compound	case	method	remark	result
Ru(CH₃C(CH)CHC(CH₂)CH₃)/Ru(0001)	-	rev-vdW-DF2	-	sum of net atomic Bader charges over the adsorbate -0.52 e; adsorbate-induced work function change, one adsorbate per 1.02 nm² -1.10 eV; harmonic ν_max of the adsorbate 3068 cm⁻¹
gaseous SiMe3(Me-amd)	name: (N,N'-dimethylacetamidinato)trimethylsilane	PBE0-D3(BJ)//ωB97X-D3(BJ)	not checked against measurements	ionisation energy (vertical) 7.61 eV; ionization energy (adiabatic) 7.27 eV